Computed values

rev-vdW-DF2 predicts that H adatom on the Ru(0001) surface with an initial O areal density of 12.6 nm⁻² (1.59 nm² cell) (remark: this method missed its lab check on clean surfaces; the clean surface's cell may differ in width) has a change in adsorbate binding energy from the clean surface (positive = weakened, negative = strengthened) of 0.51 eV.
RPBE//rev-vdW-DF2 predicts that Rh(acac)2 on the B-covered Rh(111) surface (B coverage 23.5 nm⁻²) (1.57 nm² cell, acac: acetylacetonate) (remark: the same calculation in rev-vdW-DF2 missed its lab check on clean surfaces; the surface itself rearranges; the layer rearranges into a higher form than its reference, and a lower one may exist; the layer has a lower arrangement that the search missed; the search may have missed a lower arrangement of the layer; it binds differently on the clean surface) has a change in adsorbate binding energy from the clean surface (positive = weakened, negative = strengthened) of -2.14 eV.
RPBE//rev-vdW-DF2 gives H_ad on Cp/Mo(110) with a Cp surface density of 1.7 nm⁻² (1.75 nm² cell) (remark: the same calculation in rev-vdW-DF2 missed its lab check on clean surfaces; the clean surface's cell may differ in width) a change in adsorbate binding energy from the clean surface (positive = weakened, negative = strengthened) of 0.11 eV.
optB88-vdW//rev-vdW-DF2 gives a Si$_{3}$H$_{8}$ adsorbate on Si-terminated TaSi$_{2}$(10-12) bearing 9.2 Cl atoms nm⁻² (1.53 nm² cell) (remark: the same calculation in rev-vdW-DF2 missed its lab check on clean surfaces; the surface itself rearranges; it may split as it lands; an adsorbed state may be short-lived; may include a further rebuilding of the surface; the layer is metastable; it binds differently on the clean surface) a change in adsorbate binding energy from the clean surface (positive = weakened, negative = strengthened) of 0.48 eV.
r²SCAN+rVV10//rev-vdW-DF2 predicts that HCl adsorbed on Co/Si-terminated CoSi(100) precovered with 16.2 Si per nm² (1.17 nm² cell) (remark: the same calculation in rev-vdW-DF2 missed its lab check on clean surfaces; the surface itself rearranges; the layer rearranges into a lower form than its reference; the layer is metastable; the slab's lower magnetic state isn't used; it binds differently on the clean surface) has a change in adsorbate binding energy from the clean surface (positive = weakened, negative = strengthened) of -0.21 eV.
rev-vdW-DF2 predicts that SiH$_{4}$* on Si-terminated tetragonal MoSi$_{2}$(112) with Mo* preadsorbed at 19.4 nm⁻² (1.24 nm² cell) (remark: this method missed its lab check on clean surfaces; the surface itself rearranges; it may split as it lands; it binds differently on the clean surface) has a change in adsorbate binding energy from the clean surface (positive = weakened, negative = strengthened) of -2.26 eV.
r²SCAN+rVV10//rev-vdW-DF2 gives Ni(Me-amd)2 adsorbed on Al/Ni-terminated NiAl(110) precovered with 21.9 Ni per nm² (1.64 nm² cell, Me-amd: N,N'-dimethylacetamidinate) (remark: the same calculation in rev-vdW-DF2 missed its lab check on clean surfaces; the surface itself rearranges; may include the slab's own magnetism; the program warned about an electronic state; it binds differently on the clean surface) a change in adsorbate binding energy from the clean surface (positive = weakened, negative = strengthened) of -0.73 eV.
RPBE//rev-vdW-DF2 gives NH$_{3}$ adsorbed on the Ir(111) surface with 3.1 preadsorbed acetylacetonate ligands per nm² (1.61 nm² cell, acac: acetylacetonate) (remark: the same calculation in rev-vdW-DF2 missed its lab check on clean surfaces; the layer rearranges into a higher form than its reference, and a lower one may exist; the layer has a lower arrangement that the search missed; the search may have missed a lower arrangement of the layer; the clean surface's cell may differ in width) a change in adsorbate binding energy from the clean surface (positive = weakened, negative = strengthened) of 0.78 eV.
optB88-vdW//rev-vdW-DF2 gives Cu(acac)2 adsorbed on Al-terminated θ-CuAl2(001) precovered with 21.9 Cu per nm² (1.83 nm² cell, acac: acetylacetonate) (remark: the same calculation in rev-vdW-DF2 missed its lab check on clean surfaces; the surface itself rearranges; the layer rearranges into a lower form than its reference; an adsorbed state may be short-lived; it may split as it lands; a bond is so stretched that an adsorbate may be little more than its pieces; the layer is metastable) a change in adsorbate binding energy from the clean surface (positive = weakened, negative = strengthened) of 1.15 eV.
r²SCAN+rVV10//rev-vdW-DF2 predicts that H2 adsorbed on Si-terminated CoSi2(111) precovered with 2.0 Co(Cp) per nm² (1.49 nm² cell) (remark: the same calculation in rev-vdW-DF2 missed its lab check on clean surfaces; the clean surface's cell may differ in width) has a change in adsorbate binding energy from the clean surface (positive = weakened, negative = strengthened) of -0.04 eV.
RPBE//rev-vdW-DF2 predicts that SiCl4 adsorbed on Si-terminated NiSi2(111) precovered with 2.6 Me-amd per nm² (1.54 nm² cell, Me-amd: N,N'-dimethylacetamidinate) (remark: the same calculation in rev-vdW-DF2 missed its lab check on clean surfaces; the clean surface's cell may differ in width) has a change in adsorbate binding energy from the clean surface (positive = weakened, negative = strengthened) of 0.80 eV.